Q: What does r2SCAN meta-GGA give for the (10$\bar{1}$2) face of GaNb$_4$C$_3$ (space group #194)?
A: The surface energy is 2.41 J/m2.

Task: estimate the r2SCAN meta-GGA result for CrTiC$_2$ (space group #166).
Answer: density 5.45 g/cm³, energy above competing phases 67 meV/atom, cohesive energy 6.27 eV/atom and states at Fermi level 0.49 per eV per atom

Task: estimate the r2SCAN meta-GGA result for BiTeO$_4$ (space group #9).
Answer: formation energy -1.23 eV/atom

Task: estimate the r2SCAN+rVV10 result for the (001) surface of YAu3(NO2)4(NO3)16 (space group P-1).
Answer: surface energy 0.23 J/m2